Task: estimate the r²SCAN result for a silver dopant on a rhodium site (Ag(Rh)) in TiRh2Al8 [#71] (1 in 6).
Answer: a 3.947 angstrom, b 7.516 angstrom, c-axis lattice parameter 11.48 angstrom, average nearest-neighbor distance at the 10-coordinate dopant site 2.714 angstrom and change in average atomic volume 1.287 %

Q: What does r²SCAN give for Ag substituting for Pd in SrPdP [P213] (1 in 8)?
A: The a is 6.453 angstrom, the average nearest-neighbor distance at the 3-coordinate dopant site is 2.456 angstrom and the change in average atomic volume is 1.296 %.